DFT results

crystal, space group, theory, volume at 300 K with vibrations by r2SCAN [Å³ per atom]
titanium vanadium gallium carbide TiVGaC, P-3m1, "r²SCAN, at 300 K with vibrations", 12.80